Simulation summary

Crystal; Symmetry; Case; Theory; Remark; Net magnetic moment [μB per atom]; measured
trigonal ZnCu2SiO4; P-3m1; -; LDA+U; -; 0.0; -
hexagonal MnRb6O4; P6_3mc; -; DFT-r2SCAN; -; 0.0; -
LaFe3B4O12; R32; +1.5% biaxial strain in the (0001) plane; PBEsol+U; not the ground state; 0.8; -
monoclinic Fe2Rb6O5; Cm; -; DFT-r2SCAN; -; 0.0; -
tetragonal Ni3Co3FeMn; P4mm; using the MnFePd3Ni3 cell parameters; WC; -; 1.7; -
orthorhombic NbTa2VO8; Cmm2; (001) in-plane biaxial strain of +2%; DFT-PBEsol; -; 0.3; -
Mg2Co3Fe3C2; P-4m2; -; DFT-r2SCAN; -; 1.0; -
tetragonal Ga2IrMn; P4/mmm; -; BLYP; -; 0.6; -
cubic FeLaO3; Pm-3m; -; optB86b-vdW; -; 0.5; FeLaO3 (orthorhombic perovskite, Pnma): saturation moment per atom = 0.0088 μB (single crystal, in a saturating field, weak ferromagnetic moment of canted antiferromagnet)
trigonal Cu5Co6Ru3; P3m1; ε_[0001] = +0.5%, uniaxial; DFT-PBEsol; -; 0.5; -
orthorhombic Gd2BeGe3; Fmmm; -; PBE+U; -; 0.0; -
cubic CuCs2F6; Fm-3m; uniaxially strained by -3% along [111], zero transverse strain; DFT-PBE; -; 0.1; -